Computed values

HSE06 predicts that La3SnO6 [R-3] has a calculated least direct gap of 3.43 eV and a calculated band gap with spin-orbit coupling of 3.29 eV.